compound, space group, system, theory, remark, result
LaMoCuAl5, C2, -, DFT (PBEsol), -, volume 18.2 Å³/atom
La2Ni2Au, Cmmm, -, DFT (PBEsol), -, volume 20.6 Å³/atom
Ce₂GdMn₆Si₆, #69, -, SevenNet-0 (machine-learned potential), -, bulk modulus 125 GPa
Sc₂Ni₂In(100) slab, #127, thickness t = 7.1 Å, DFT (r2SCAN), doubtful, density of states within about 0.2 eV of the Fermi level 0.655 states/eV per atom
Ga₂Al₄AsSb₅, #5, "V_Sb× defect (site 1 of 5), 36 atoms per supercell", DFT-LDA, doubtful, net spin moment of the cell 0.500 μB; largest spin moment on one atom 0.107 μB
Cs₂TlMnCl₆(110) slab, #225, thickness t = 11.2 Å, r2SCAN+rVV10, -, work function 5.61 eV
Ba₄SbTe₂Br(100) slab, #139, thickness t = 13.8 Å, SCAN, -, ionization potential 3.40 eV
wurtzite ZnSe, -, "Ca_Zn defect, 1-in-24 replacement", PET-OMat-S (machine-learned potential), -, substitution energy -1.66 eV